| Formula | Symmetry | Case | Theory | Remark | Result | measured |
|---|---|---|---|---|---|---|
| Ag4Zn2Si2S5O3 | P1 | - | DFT-PBEsol | - | electron effective mass m* 0.26 m₀ | - |
| MgCd3ZnTe5 | R3m | - | SevenNet-0 (machine-learned potential) | - | formation enthalpy -0.56 eV per atom | - |
| ordered ThSi0.5Ge0.5 | - | film with its surfaces parallel to the (010) planes, thickness t ≈ 12 Å (ordered-cell indices), Lu substitution at the outermost Th sites | DFT-PBEsol | - | density of states within about 0.2 eV of the Fermi energy 0.881 states/eV per atom | - |
| Ta5NbC3 | P1 | neutral tantalum-site vacancy (site 2 of 5), supercell of 36 atoms | rev-vdW-DF2 | - | density of states within about 0.4 eV of the Fermi energy 0.427 states/eV per atom | - |
| cubic tantalum monocarbide | - | - | DFT-PBEsol | - | a-axis lattice constant 4.443 Å; volumetric mass density 14.61 g/cm³; ⟨d_NN⟩ 2.222 Å; Ta–neighbour distance averaged over the 6 closest atoms 2.222 Å | a = 4.455 Å (rock-salt (B1), most probable value of several determinations), density 14.65 g/cm³ (NaCl type, X-ray) |
| Zn2SSe | P3m1 | Cl substituting for S, under +1% of biaxial strain in the (0001) plane, 1 in 9 | DFT-PBE | - | a-axis lattice constant 3.985 Å; c lattice constant 6.477 Å; average distance from the impurity site to the 4 nearest atoms 2.633 Å; relative variation of the volume per atom 0.528 % | - |
| 1T-tin(IV) selenide | - | 2D form, 1 layer thick | HSEsol | - | calculated lowest direct band-gap energy E_dir 1.770 eV | bulk SnSe2 (CdI2 type, P-3m1): smallest direct gap 1.97 eV (single crystal, 77 K, allowed direct transitions, optical absorption edge) |
| Pd3Pt5Ge4Si4 | Cm | - | DFT-PBE | - | volumetric mass density 10.99 g/cm³; ⟨d_NN⟩ 2.476 Å; a-axis lattice constant 11.62 Å; b-axis lattice constant 7.232 Å; c lattice constant 8.429 Å; cell angle beta (conventional cell) 133.6 degrees | - |
| In2SeS | R3m | sheet, 3 layers | rev-vdW-DF2 | doubtful | VBM depth below vacuum 6.01 eV | - |
| (100)-oriented ordered Hf0.5Ti0.5O2 surface | I-4m2 | film thickness 7.8 Å | PET-OMat-S (machine-learned potential) | - | γ_surf 0.67 J m⁻² | - |
| CsLiBr2 | P4/nmm | (100) surface, 15.7 Å film | DFT-PBE | - | ⟨d_NN⟩ 2.819 Å; film thickness t from the outermost nuclear positions 13.36 Å; closest atom–atom distance 2.444 Å | - |
| (010)-oriented CoCuGeSi surface | Pmn21 | film thickness 11.3 Å | DFT (LDA) | - | density of states within about 0.2 eV of the Fermi energy 0.607 states/eV per atom | - |
| β-silicon nitride | - | aluminum incorporated on the silicon sublattice, 1 out of 12 | DFT (r2SCAN) | doubtful: the moment doesn't fit the electron count, so bands are partly filled on this k-mesh | calculated largest spacing between adjacent energy levels near the Fermi level 4.862 eV; calculated E_LUMO − E_HOMO 0.000 eV | undoped Si3N4 (amorphous): band gap 5.0 eV (298 K) |
| (001)-oriented CoNi2Si6 surface | Immm | film thickness 22.7 Å | DFT-PBE | - | density of states within about 0.2 eV of the Fermi energy 0.168 states/eV per atom | - |
| (100)-oriented PbCaH4 surface | Pmn21 | film thickness 9.0 Å | DFT (r2SCAN) | - | CBM depth below vacuum 2.06 eV | - |
| AgSbBr4 | P2/m | 2D form, thickness of 2 layers | PBE+D3(BJ) | - | VBM depth below vacuum 6.02 eV | - |